Relaxed structures from a DFT study of these cases:
- Mo(CO)6 adsorbed on a full inhibitor layer of ethanol (bound by EtOH → C2H5O* + ½ H2; 6.7 per nm²) on bare TiN(100)
- the reaction Mo(CO)6 → Mo(CO)5* + CO* at a full inhibitor layer of ethanol (bound by EtOH → C2H5O* + ½ H2; 6.7 per nm²) on bare TiN(100)
- the reaction [C2H5O]* + Mo(CO)6 → [C2H5O]Mo(CO)5* + CO at a full inhibitor layer of ethanol (bound by EtOH → C2H5O* + ½ H2; 6.7 per nm²) on bare TiN(100)
- Mo(CO)6 adsorbed on a full inhibitor layer of ethanol (bound by EtOH → C2H5O* + ½ H2; 6.7 per nm²), less one molecule per cell, on bare TiN(100)
- the reaction Mo(CO)6 → Mo(CO)5* + CO* at a full inhibitor layer of ethanol (bound by EtOH → C2H5O* + ½ H2; 6.7 per nm²), less one molecule per cell, on bare TiN(100)

They can include metastable forms and reference structures, such as a clean host or a free molecule. Learned potentials proposed many of the starting structures, and made any amorphous part.

A slab (C28H55MoN80O17Ti80), relaxed in r2SCAN+rVV10 with the first 80 atoms held:
261
Lattice="13.3585 0 0 0 13.3585 0 0 0 30" pbc="T T F"
N 0 0 6
N 6.679 0 6
Ti 4.676 0.668 6
Ti 11.355 0.668 6
N 2.672 1.336 6
N 9.351 1.336 6
Ti 0.668 2.004 6
Ti 7.347 2.004 6
N 5.343 2.672 6
N 12.023 2.672 6
Ti 3.34 3.34 6
Ti 10.019 3.34 6
N 1.336 4.008 6
N 8.015 4.008 6
Ti 6.011 4.676 6
Ti 12.691 4.676 6
N 4.008 5.343 6
N 10.687 5.343 6
Ti 2.004 6.011 6
Ti 8.683 6.011 6
N 0 6.679 6
N 6.679 6.679 6
Ti 4.676 7.347 6
Ti 11.355 7.347 6
N 2.672 8.015 6
N 9.351 8.015 6
Ti 0.668 8.683 6
Ti 7.347 8.683 6
N 5.343 9.351 6
N 12.023 9.351 6
Ti 3.34 10.019 6
Ti 10.019 10.019 6
N 1.336 10.687 6
N 8.015 10.687 6
Ti 6.011 11.355 6
Ti 12.691 11.355 6
N 4.008 12.023 6
N 10.687 12.023 6
Ti 2.004 12.691 6
Ti 8.683 12.691 6
Ti 0 0 8.112
Ti 6.679 0 8.112
N 4.676 0.668 8.112
N 11.355 0.668 8.112
Ti 2.672 1.336 8.112
Ti 9.351 1.336 8.112
N 0.668 2.004 8.112
N 7.347 2.004 8.112
Ti 5.343 2.672 8.112
Ti 12.023 2.672 8.112
N 3.34 3.34 8.112
N 10.019 3.34 8.112
Ti 1.336 4.008 8.112
Ti 8.015 4.008 8.112
N 6.011 4.676 8.112
N 12.691 4.676 8.112
Ti 4.008 5.343 8.112
Ti 10.687 5.343 8.112
N 2.004 6.011 8.112
N 8.683 6.011 8.112
Ti 0 6.679 8.112
Ti 6.679 6.679 8.112
N 4.676 7.347 8.112
N 11.355 7.347 8.112
Ti 2.672 8.015 8.112
Ti 9.351 8.015 8.112
N 0.668 8.683 8.112
N 7.347 8.683 8.112
Ti 5.343 9.351 8.112
Ti 12.023 9.351 8.112
N 3.34 10.019 8.112
N 10.019 10.019 8.112
Ti 1.336 10.687 8.112
Ti 8.015 10.687 8.112
N 6.011 11.355 8.112
N 12.691 11.355 8.112
Ti 4.008 12.023 8.112
Ti 10.687 12.023 8.112
N 2.004 12.691 8.112
N 8.683 12.691 8.112
Ti 4.668 0.636 10.216
Ti 11.354 0.703 10.238
N 9.351 1.336 10.243
Ti 0.672 1.998 10.23
Ti 7.365 2.005 10.233
N 5.346 2.67 10.243
Ti 3.33 3.336 10.224
Ti 10.022 3.362 10.239
N 1.329 4.018 10.234
Ti 12.656 4.638 10.229
Ti 6.021 4.709 10.222
Ti 2.039 6.035 10.222
Ti 8.671 5.967 10.223
N 0.003 6.671 10.234
Ti 4.659 7.319 10.224
Ti 11.351 7.353 10.214
N 9.346 8.009 10.237
Ti 0.677 8.695 10.228
Ti 7.344 8.679 10.223
N 5.341 9.35 10.243
N 12.021 9.345 10.24
Ti 3.332 10.015 10.23
Ti 10.016 10.043 10.201
N 8.01 10.678 10.249
Ti 12.678 11.339 10.213
Ti 6.023 11.38 10.22
Ti 2.025 12.714 10.232
Ti 8.665 12.661 10.22
N 6.68 0.004 10.258
N 2.674 1.34 10.253
N 12.022 2.671 10.269
N 8.013 4 10.265
N 4.01 5.336 10.266
N 10.683 5.347 10.268
N 6.678 6.683 10.26
N 2.672 8.022 10.258
N 1.338 10.7 10.25
N 4.009 12.015 10.264
N 10.687 12.034 10.261
N 13.356 13.356 10.254
Ti 5.341 2.664 12.206
Ti 1.344 3.985 12.232
Ti 13.353 6.699 12.199
Ti 9.349 8.024 12.205
Ti 5.339 9.347 12.211
N 12.695 11.323 12.198
Ti 13.336 0.026 12.3
N 4.68 0.678 12.291
N 11.363 0.714 12.298
Ti 9.353 1.353 12.272
N 0.671 2.001 12.316
N 7.332 2.005 12.296
N 3.339 3.328 12.3
N 10.031 3.34 12.336
N 6.015 4.663 12.304
N 12.69 4.682 12.339
N 1.99 6.021 12.315
N 8.668 6.022 12.297
N 4.666 7.356 12.304
N 11.357 7.359 12.278
N 0.663 8.681 12.319
N 7.346 8.683 12.298
N 3.338 10.007 12.319
N 10.017 10.007 12.287
Ti 1.352 10.675 12.287
N 6.017 11.329 12.296
N 2 12.705 12.304
N 8.688 12.67 12.284
Ti 10.673 12.009 12.443
Ti 3.998 5.348 12.545
Ti 10.68 5.358 12.544
Ti 12.007 9.353 12.538
Ti 6.692 13.331 12.549
Ti 2.68 1.331 12.594
Ti 12.056 2.689 12.624
Ti 7.997 3.998 12.637
Ti 6.689 6.674 12.564
Ti 2.661 8.017 12.633
Ti 8.021 10.661 12.614
Ti 4.002 12.031 12.556
O 11.169 12.153 14.213
O 6.674 0.049 14.343
H 1.264 4.727 14.272
O 10.596 5.645 14.343
O 12.032 9.335 14.334
O 4.063 11.895 14.348
O 9.182 1.181 14.436
O 2.697 1.32 14.39
O 7.999 3.959 14.412
O 4.033 5.146 14.351
O 6.625 6.857 14.373
O 2.616 7.986 14.428
O 8.129 10.646 14.39
O 12.327 2.749 14.528
O 1.045 11.197 14.562
C 0.06 11.88 14.581
C 12.362 12.665 14.676
H 10.28 7.622 14.803
H 6.486 8.844 14.835
H 1.532 3.063 14.921
H 4.162 3.167 14.854
H 4.961 7.911 14.905
H 6.546 1.972 15.016
H 5.665 4.124 15.01
H 12.349 4.757 15.021
C 10.146 1.057 15.095
C 1.015 4.011 15.072
H 8.905 6.525 15.072
C 6.034 7.885 15.135
H 4.251 9.994 15.053
C 4.579 4.137 15.168
C 9.994 6.616 15.166
H 0.452 8.935 15.22
H 5.691 11.041 15.212
H 5.133 0.937 15.303
C 6.229 0.96 15.312
C 12.884 3.843 15.277
C 4.596 11.01 15.298
H 12.578 7.676 15.38
C 12.746 8.764 15.396
H 9.814 10.896 15.51
H 2.537 12.978 15.478
H 1.165 0.731 15.593
C 2.26 0.668 15.561
H 1.335 6.949 15.635
C 8.743 11.095 15.584
H 8.605 12.178 15.635
C 8.5 3.731 15.711
H 9.567 3.97 15.692
H 3.033 6.484 15.723
C 2.361 7.34 15.652
H 8.404 2.671 15.935
H 1.454 4.491 15.947
Mo 11.755 1.035 16.18
H 12.69 3.641 16.332
H 7.708 5.568 16.517
C 4.273 4.356 16.637
C 10.424 6.467 16.615
C 6.232 7.695 16.625
C 6.769 0.633 16.691
H 7.858 0.71 16.723
H 11.498 6.615 16.73
H 1.925 9.159 16.746
C 12.317 9.362 16.718
C 4.158 11.366 16.705
C 2.84 1.276 16.818
H 3.926 1.329 16.766
H 3.201 4.377 16.825
C 7.761 4.514 16.77
C 2.549 8.269 16.832
H 8.368 9.346 16.771
C 8.163 10.416 16.8
H 12.556 10.426 16.751
H 3.078 11.261 16.818
H 6.747 4.14 16.89
H 7.288 7.603 16.874
H 3.588 8.587 16.908
H 11.242 9.256 16.864
H 7.084 10.561 16.866
H 4.435 12.39 16.95
H 2.456 2.279 17.001
H 4.699 5.292 16.993
H 10.181 5.479 17
H 5.72 6.805 16.982
H 6.496 12.979 16.987
H 4.694 3.545 17.233
H 9.915 7.208 17.235
H 5.839 8.558 17.164
C 11.075 12.982 17.315
H 6.364 1.33 17.429
C 10.844 2.276 17.39
H 4.64 10.703 17.428
H 12.828 8.866 17.547
H 2.577 0.657 17.676
C 13.177 1.239 17.677
H 8.275 4.395 17.725
H 8.625 10.829 17.697
H 2.287 7.747 17.755
O 10.659 12.152 18.008
O 10.288 2.934 18.167
O 0.335 1.403 18.689
